Simulation summary

According to HSE06 on r2SCAN+rVV10 geometries, polar o-Hf0.5Zr0.5O2 with 3.12% of the cations replaced by Ba and 1.56% of the O sites left vacant as compensation (clamped to the polar phase's (111) plane at -2% biaxial strain, in its own lowest orientation, one quasi-random Zr16Hf15BaO63 cell) (remark: not checked against measurements) has a theoretical band gap Eg (counting any defect levels) of 5.4 eV. According to HSE06 on r2SCAN+rVV10 geometries, polar orthorhombic (Pca21) HfO2 with Y on 12.5% of the cation sites and compensating vacancies on 3.12% of the O sites ((001) film at -2% biaxial strain, one quasi-random Hf28Y4O62 cell, uniform polarization reversal through the tetragonal structure) has a theoretical band gap Eg (at the transition state) of 5.7 eV. At the optB86b-vdW level, two CdI2-type CaBr2 monolayers stacked antiparallel in AbC AcB stacking (sites lettered from the bottom, anions in capitals) (remark: not checked against measurements) shows a theoretical band gap Eg of 4.7 eV. At the HSE06 on r2SCAN+rVV10 geometries level, Ce-doped polar orthorhombic Hf0.5Zr0.5O2 (Pca2₁) with Ce on 12.5% of cation sites (clamped to the polar phase's (111) plane at +2% biaxial strain, in its own lowest orientation, one quasi-random Hf14Zr14Ce4O64 cell) (remark: not checked against measurements) shows a theoretical band gap Eg (counting any defect levels) of 3.7 eV. According to HSE06 on r2SCAN+rVV10 geometries, polar orthorhombic (Pca21) ZrO2 ((101) film at -1% biaxial strain, uniform polarization reversal through the tetragonal structure) has a theoretical band gap Eg (at the transition state) of 5.9 eV. According to HSE06 on r2SCAN+rVV10 geometries, polar orthorhombic (Pca21) HfO2 with Er on 6.25% of the cation sites and compensating vacancies on 1.56% of the O sites ((001) film at +2% biaxial strain, one quasi-random Hf30Er2O63 cell, uniform polarization reversal through the tetragonal structure) (remark: the tetragonal structure is no minimum here, so the path may pass by others; 4f levels left out) has a theoretical band gap Eg (at the transition state) of 5.5 eV. According to HSE06 on r2SCAN+rVV10 geometries, non-polar orthorhombic (Pbcn) Hf0.5Zr0.5O2 (clamped to the polar phase's (101) plane at +3% biaxial strain, in its own lowest orientation, one quasi-random Hf16Zr16O64 cell) (remark: not checked against measurements) has a theoretical band gap Eg of 6.3 eV. According to HSE06 on r2SCAN+rVV10 geometries, Ce-doped polar orthorhombic ZrO2 (Pca2₁) with Ce on 12.5% of cation sites ((111) film at -2% biaxial strain, one quasi-random Zr28Ce4O64 cell, uniform polarization reversal through the tetragonal structure) has a theoretical band gap Eg (at the transition state) of 4.1 eV. According to HSE06 on r2SCAN+rVV10 geometries, a rutile TiO2 supercell (16 formula units) with 2 Sc and 1 W substituting for Ti atoms (lowest arrangement found, stress-free, space group Cm) (remark: not checked against measurements; the rutile cell can't hold a distortion that may lower it) has a theoretical band gap Eg of 3.3 eV. According to HSE06 on r2SCAN+rVV10 geometries, planar-constrained hexagonal h-GaN with 25% of the cations replaced by Be and 25% by Ge (stress-free, one quasi-random Ga24Be12Ge12N48 cell) (remark: this method missed its lab check) has a theoretical band gap Eg (counting any defect levels) of 1.9 eV. At the HSE06 on r2SCAN+rVV10 geometries level, layered hexagonal (held flat) AlN with Mg on 8.33% of the cation sites and Ti on 8.33% of the cation sites (clamped to the wurtzite phase's (0001) plane at -1% biaxial strain, one quasi-random Al40Mg4Ti4N48 cell) (remark: this method missed its lab check) shows a theoretical band gap Eg (counting any defect levels) of 2.2 eV. According to DFT (PBEsol), (La, V) co-doped monoclinic HfO2 (P21/c) with 3.12% La and 3.12% V on the cation sites (stress-free, one quasi-random Hf30LaVO64 cell) (remark: not checked against measurements) has a theoretical band gap Eg (counting any defect levels) of 1.6 eV. At the HSE06 on r2SCAN+rVV10 geometries level, polar o-ZrO2 with 3.12% of the cations replaced by Be and 1.56% of the O sites left vacant as compensation ((111) film at -2% biaxial strain, one quasi-random Zr31BeO63 cell, lowest unconstrained path found for polarization reversal in 32 formula units) shows a theoretical band gap Eg (at the transition state) of 5.5 eV. According to DFT (PBEsol), Sr:HfO2 in the antipolar Pbca phase, 3.12 cation% Sr, with compensating V_O on 1.56% of O sites (clamped to the polar phase's (001) plane at +2% biaxial strain, in its own lowest orientation, one quasi-random Hf31SrO63 cell) (remark: not checked against measurements) has a theoretical band gap Eg (counting any defect levels) of 4.1 eV. At the HSE06 on r2SCAN+rVV10 geometries level, wurtzite-structure AlN containing 8.33 at.% calcium and 8.33 at.% titanium relative to total cations ((0001) film at 0% biaxial strain, one quasi-random Al40Ca4Ti4N48 cell, lowest unconstrained path found for polarization reversal in 48 formula units) shows a theoretical band gap Eg (at the transition state) of 2.9 eV. According to DD-PBE0 on r2SCAN+rVV10 geometries, a rutile TiO2 supercell (12 formula units) with 2 Mg and 4 Sb substituting for Ti atoms (lowest arrangement found, stress-free, space group Pmmn) (remark: not checked against measurements) has a theoretical band gap Eg of 3.9 eV.